First-principles data

Ta self-diffusion along the Σ3 (111)[1-10] symmetric tilt grain boundary in bcc Ta; r2SCAN (remark: this method missed its lab check); formation energy of the Ta vacancy: 0.54 eV